DFT results

When an In atom (bonded to 5 O; 3.34 Å from the defect) at an O vacancy holding two H (charge +2; as one H on metal and a hydroxyl; the missing O was bonded to 3 In; nearest metals In at 2.0 Å, In at 2.3 Å, In at 2.7 Å, Zn at 2.8 Å and In at 3.5 Å) in a-InZnO (In:Zn = 5:1) is calculated with r²SCAN (remark: such values missed their lab check, which had only other elements; a learned potential made the glass), the quadrupole coupling constant C_Q of ¹¹⁵In is 211 MHz and the electric field gradient asymmetry parameter is 0.76.

We ran r²SCAN on an In atom (bonded to 5 O; 3.73 Å from the defect) at an O vacancy holding one H (charge -1; as H on metal; the missing O was bonded to 3 In; nearest metals In at 1.8 Å, In at 2.1 Å, In at 2.7 Å, In at 3.5 Å and In at 3.6 Å) in a-InZnO (In:Zn = 2:1) (remark: such values missed their lab check, which had only other elements; a learned potential made the glass; it may ionize in a larger cell; metals trap two of the electrons, and in HSE06 such forms are almost never as stable as charge +1) and found that its quadrupole coupling constant C_Q of ¹¹⁵In is -193 MHz and its electric field gradient asymmetry parameter is 0.80.

When an In atom (bonded to 7 O; to 6 O without the defect; 3.53 Å from the defect) at an O vacancy holding one H (charge +1; as H on metal; the missing O was bonded to 1 In and 2 Ga; nearest metals In at 1.6 Å, Ga at 1.9 Å, Ga at 3.2 Å, In at 3.2 Å and Ga at 3.3 Å) in a-InGaO (In:Ga = 2:1) is calculated with HSE06 on r2SCAN geometries (remark: such values missed their lab check, which had only other elements; a learned potential made the glass; includes a lasting rearrangement of the glass), the quadrupole coupling constant C_Q of ¹¹⁵In is 135 MHz.

When an In atom (bonded to 6 O; 3.42 Å from the defect) at an O vacancy holding two H (charge 0; as two H on metals; the missing O was bonded to 2 In and 2 Ga; nearest metals Ga at 1.6 Å, Ga at 1.9 Å, In at 2.9 Å, In at 3.4 Å and In at 3.5 Å) in a-InGaZnO (In:Ga:Zn = 3:2:1) is calculated with HSE06 on r2SCAN geometries (remark: such values missed their lab check, which had only other elements; a learned potential made the glass; includes a lasting rearrangement of the glass), the quadrupole coupling constant C_Q of ¹¹⁵In is -167 MHz.